- SrLa3Mg4 (Cmmm, No. 65): vdW-DF-cx (remark: doubtful: it includes the strain energy of another functional's geometry) energy relative to the P4/mmm ordering -8.120 meV/atom
- InAl5NSb5 (P3m1, No. 156): MACE-MPA-0 (machine-learned potential) (remark: without LO-TO splitting) highest phonon wavenumber at q = 0 (without LO–TO splitting) 684 cm-1
- Fe2Co3 (P3m1, No. 156), -2% uniaxial strain along [0001]: PBEsol+DMFT maximum dynamically screened moment of a d shell in the paramagnetic state 1.190 μB, largest instantaneous d-electron local moment 2.149 μB, ratio of the quasiparticle effective mass to the band mass 2.093
- Rb2AgRuF6 (Fm-3m): r2SCAN+SOC (remark: doubtful: the average over energy may be far from the value at the Fermi level itself, and can even change the other way) N(E) within ~0.2 eV of EF 0.737 states/eV per atom
- Cs2AgRhCl6 (Fm-3m): SCAN reciprocal of the direction-averaged inverse hole effective mass 3.327 mₑ
- CaZnSn4 (Immm, No. 71): r²SCAN N(E) within ~0.2 eV of EF 0.406 states/eV per atom
- CoNiIr (P3m1): r2SCAN-L (remark: doubtful: it includes the strain energy of another functional's geometry) formation enthalpy 0.08 eV/atom
- ordered Sn0.8Si0.2C (R3m, No. 160), on the lattice of Ge4SiC5: r2SCAN+rVV10 nearest-neighbor distance averaged over all atoms 1.905 Å, mean distance between the Sn site and its first-shell neighbors 2.043 Å